Task: estimate the HSE06 hybrid DFT result for an O vacancy with added NH near the interface of amorphous SiO2 on amorphous InGaZnO4 (depth in a-SiO2 = 0.3 Å, relative to interface 1) (remark: one site in one model; a metastable level; the passivant doesn't stay bonded at the defect; includes a wider rearrangement of the stack; this method missed its lab check).
Answer: thermodynamic transition level ε(+2/+1) relative to the valence band maximum of amorphous InGaZnO4 1.78 eV